[transition-state theory on r2SCAN+rVV10] bare TiN(100), reaction WCl5 → WCl4* + Cl* at a full inhibitor layer of aniline (bound by aniline → C6H6N* + ½ H2; 4.5 per nm²), 1.78 nm² cell, gas at 10 Pa (remark: not checked against measurements; from a constrained structure, not a true saddle; the top may be a constrained point on the way into the layer; with estimated vibrations): log10 of the reverse rate constant in s⁻¹ at 400 °C = 4.2